DFT results

Within r2SCAN, HfNbC2 (hafnium niobium carbide) [P4/mmm] is found to have a lattice constant a of 3.225 Å and a lattice constant c of 4.537 Å.
Rb4STe [R-3m] was studied in r2SCAN, where its lattice constant a equals 5.778 Å and its lattice constant c equals 28.30 Å.
Te at the Sb position in CuPt-ordered AsIn2Sb [R3m] (1 in every 7 substituted) was studied in r2SCAN, where its lattice constant a equals 4.509 Å, its lattice constant c equals 21.97 Å, its mean distance from the doped site to its 4 nearest neighbours equals 2.924 Å and its change in volume per atom equals 1.214 %.
rock-salt NaF [Fm-3m] was studied in PBEsol, where its lattice constant a equals 4.646 Å. As measured, it has a = 4.62 Å (298 K, x-ray diffraction).
Ag at the In position in L21 Cu2InLu (1 in every 8 substituted) was studied in PBE, where its lattice constant a equals 6.555 Å, its mean distance from the doped site to its 8 nearest neighbours equals 2.816 Å and its change in volume per atom equals -0.356 %.
Within LDA, InP (indium phosphide) is found to have a lattice constant a of 5.834 Å. Experimentally, it has a = 5.868 Å (300 K).
Within PBEsol, GaAlN2 (gallium aluminum nitride) [P-4m2] is found to have a lattice constant a of 3.141 Å and a lattice constant c of 8.851 Å.
Within PBE, InAlAsSb [Pmm2] is found to have a lattice constant a of 4.349 Å, a lattice constant b of 4.396 Å, a lattice constant c of 6.203 Å, a density of 4.739 g/cm³, a mean distance to the nearest neighbour of 2.617 Å and a mean distance from In to its 4 nearest neighbours of 2.754 Å.
Within r2SCAN, N at the O position (site 4 of 4) in Re3MoO12 (rhenium molybdenum oxide) [P4/mmm] (1 in every 24 substituted) is found to have a lattice constant a of 5.331 Å, a lattice constant c of 7.508 Å, a mean distance from the doped site to its 2 nearest neighbours of 1.881 Å and a change in volume per atom of 0.655 %.
N at the O position in romarchite (OSn) (with 5% nitrogen) was studied in r²SCAN+D3(BJ), where its lattice constant a equals 3.780 Å, its lattice constant c equals 4.755 Å, its mean distance from the doped site to its 4 nearest neighbours equals 2.159 Å and its change in volume per atom equals -1.473 %.
InGaAl2P4 (indium gallium aluminum phosphide) [Cm] was studied in PBE, where its lattice constant a equals 14.73 Å, its lattice constant b equals 3.959 Å, its lattice constant c equals 13.73 Å and its β of the conventional cell equals 117.8 °.
SrRuO3 (strontium ruthenium oxide) [Imma] was studied in PBEsol, where its lattice constant a equals 5.485 Å, its lattice constant b equals 7.773 Å and its lattice constant c equals 5.585 Å.
As at the Te position (next to 6 Bi) in Bi2GeTe4 [R3m] (with 25% arsenic) was studied in r²SCAN+rVV10, where its lattice constant a equals 4.184 Å, its lattice constant c equals 41.12 Å, its mean distance from the doped site to its 6 nearest neighbours equals 2.986 Å and its change in volume per atom equals -9.027 %.
Within PBE, Pt at the Ag position in intermetallic NiAg [R-3m] (1 in every 16 substituted) is found to have a lattice constant a of 2.746 Å, a lattice constant c of 13.14 Å, a mean distance from the doped site to its 12 nearest neighbours of 2.695 Å and a change in volume per atom of -0.117 %.
Within PBE, InGaP2 (indium gallium phosphide) [Pmn21] is found to have a lattice constant a of 4.035 Å, a lattice constant b of 7.035 Å, a lattice constant c of 6.628 Å, a density of 4.351 g/cm³, a mean distance to the nearest neighbour of 2.429 Å and a shortest distance between two atoms of 2.376 Å.
C substituting for B in GdCo3B2 [P6/mmm] (1 in 12) was studied in LDA, where its lattice constant a equals 4.922 Å, its lattice constant c equals 2.932 Å, its mean distance from the doped site to its 6 nearest neighbours equals 1.975 Å and its change in volume per atom equals -0.426 %.
Within PBEsol, Cl at the S position in N2SZr2 [C2/m] (doped at 1 in 7, biaxially strained by +2.4% in the (11-20) plane) is found to have a lattice constant a of 6.375 Å, a lattice constant b of 3.534 Å, a lattice constant c of 6.523 Å, a mean distance from the doped site to its 18 nearest neighbours of 3.213 Å and a change in volume per atom of 0.381 %.
intermetallic NiCu4Al5 [Cm] was studied in PBE, where its lattice constant a equals 12.04 Å, its lattice constant b equals 4.078 Å, its lattice constant c equals 6.840 Å, its density equals 5.365 g/cm³, its mean distance to the nearest neighbour equals 2.451 Å and its β of the conventional cell equals 124.4 °.
Within PBEsol, HfZr3O8 (hafnium zirconium oxide) [I-42m] is found to have a lattice constant a of 5.063 Å and a lattice constant c of 10.34 Å.
HfNbO4 [P-4m2] was studied in PBE, where its lattice constant a equals 3.582 Å and its lattice constant c equals 5.153 Å.
Within PBEsol, As2In3Sb [I-4m2] is found to have a lattice constant a of 4.413 Å, a lattice constant c of 18.54 Å, a density of 5.669 g/cm³, a mean distance to the nearest neighbour of 2.674 Å and a shortest distance between two atoms of 2.652 Å.
Within r2SCAN, As4Ga3In2P [R3m] is found to have a lattice constant a of 4.103 Å, a lattice constant c of 50.37 Å, a density of 5.219 g/cm³, a mean distance to the nearest neighbour of 2.461 Å and a shortest distance between two atoms of 2.358 Å.
In at the Hg position in CdHgSeTe [R3m] (1 in every 7 substituted) was studied in PBE, where its lattice constant a equals 4.573 Å, its lattice constant c equals 22.34 Å, its mean distance from the doped site to its 4 nearest neighbours equals 2.794 Å and its change in volume per atom equals 1.150 %.
Within r2SCAN, S at the C position in AlCZr2 MAX phase [P63/mmc] (1 in every 8 substituted) is found to have a lattice constant a of 3.351 Å, a lattice constant c of 14.52 Å, a mean distance from the doped site to its 6 nearest neighbours of 2.445 Å and a change in volume per atom of 1.428 %.